Calculated properties

(0001)-oriented hexagonal La<sub>2</sub>O<sub>3</sub> with a hydroxylated surface (OH coverage: 10.0 nm⁻²), band of the La-O stretch of O bonded to Hf and three La (the higher in wavenumber of 2 such; one mode per cell) at the reacting site after the step O-H* + O-HfCl3* → (O)2HfCl2* + HCl (earlier: HfCl4 binds at O-H and loses Cl as HCl), lateral cell size 1.2 nm² by rev-vdW-DF2 (remark: one of several forms of this termination; the product may have lower forms) → mean length of the stretching bonds 2.545 Å
otherwise H-covered Si(110), band of the antisymmetric Si-H stretch of SiH3 bonded to Si (one mode per cell) at the reacting site after the step Si2H6(g) → SiH3* + SiH3* (at two bonded surface atoms (bare Si and bare Ge)), 1.3 nm² cell by rev-vdW-DF2 (remark: the product may have lower forms) → mean length of the stretching bonds 1.499 Å
β-Si<sub>3</sub>N<sub>4</sub>(10-10) with surface densities of 4.5 nm⁻² for NH<sub>2</sub> and 4.5 nm⁻² for NH, band of the antisymmetric C-H stretch of CH3 bonded to N (the 3rd highest in wavenumber of 3 such; one mode per cell) at the reacting site after the step N-H* + Hf(NMe2)4 → N-Hf(NMe2)3* + HNMe2, lateral cell size 1.3 nm² by rev-vdW-DF2 (remark: the product may have lower forms) → mean length of the stretching bonds 1.117 Å
(2×2)-O/Ru(0001), 0.25 ML in hcp hollow sites, band of the antisymmetric C-H stretch of CH3 bonded to Al and Ru (one mode per cell) at the reacting site after the step AlMe3 → AlMe2* + Me*, lateral cell size 1.0 nm² by rev-vdW-DF2 (remark: the product may have lower forms) → mean length of the stretching bonds 1.107 Å
hydroxylated α-cristobalite SiO<sub>2</sub>(101) (single silanols, 4.9 OH/nm²), band of the Si-O stretch of OH bonded to Hf and Si (one mode per cell) at the reacting site before the step O-HfCl3* + H2O2 → O-HfCl2(OOH)* + HCl (earlier: HfCl4 binds at O-H and loses Cl as HCl), lateral cell size 1.6 nm² by HSE06-D3(BJ) → mean length of the stretching bonds 1.672 Å
uncovered (111) face of iridium, band of the O-C stretch of CH3 bonded to O (one mode per cell) at the reacting site before the step OMe* + H* → MeOH (earlier: MeOH dissociates at a bond to H), lateral cell size 1.0 nm² by rev-vdW-DF2 → mean length of the stretching bonds 1.400 Å
uncovered (111) face of rhodium, band of the Zn-C stretch of CH2 bonded to C and Zn (one mode per cell) at the reacting site after the step ZnEt2 → ZnEt* + Et*, lateral cell size 1.0 nm² by rev-vdW-DF2 (remark: the product may have lower forms) → mean length of the stretching bonds 1.976 Å
uncovered (110) face of molybdenum, band of the C-H stretch of CH3 bonded to C (the lower in wavenumber of 2 such; 2 modes per cell) at the reacting site after the step SiH3(NiPr2) → SiH3* + NiPr2*, lateral cell size 1.1 nm² by DFT (PBEsol) (remark: the product may have lower forms) → mean length of the stretching bonds 1.116 Å